DFT results

AlB2-type HfB2 [P6/mmm] / r2SCAN (remark: without LO-TO splitting) / highest phonon wavenumber at q = 0 (without LO–TO splitting) 816 1/cm
WC-type vanadium monocarbide / PET-OMat-S (machine-learned potential) (remark: without LO-TO splitting) / highest phonon wavenumber at q = 0 (without LO–TO splitting) 516 1/cm